Calculated properties

Q: What does rVV10 give for ScTeBr in C2/m?
A: The lowest optical phonon at the zone centre (negative if imaginary) is 31.38 cm⁻¹.

Q: What does PBEsol give for Cd₄Po₂SSe in I-4?
A: The lowest optical phonon at the zone centre (negative if imaginary) is 29.25 cm⁻¹.